Simulation summary

According to TASK, H2SeCl (space group P1) (at 2 GPa) has a calculated VBM–CBM gap of 3.27 eV.

At the DFT-HSE06 level, HfSr2Se4 (space group I4/mmm) (on the lattice of Ba2HfSe4) shows a calculated VBM–CBM gap of 1.11 eV.

At the r2SCAN+D3(BJ) level, AgScBaS2Se (space group Cmcm) shows a calculated VBM–CBM gap of 1.39 eV.

At the DD-PBE0+SOC level, HSbS2 (space group C2/m) (+2.4% biaxial strain in the (010) plane, other dimensions held) shows a calculated VBM–CBM gap of 2.04 eV.

In the lab, RhW (phase not stated) shows a band gap of 0 eV (a metal, no gap). At the r2SCAN+D3(BJ) level, RhW (space group Pmma) shows a calculated VBM–CBM gap of 0.00 eV.

According to HSE03, AgCrHf (space group P4/nmm) has a calculated VBM–CBM gap of 0.00 eV.

According to LAK, CdBeSe2 (space group Pmc2_1) has a calculated VBM–CBM gap of 2.46 eV.

At the DFT-PBEsol level, InSc2N3 (space group Pmmm) shows a calculated VBM–CBM gap of 0.65 eV.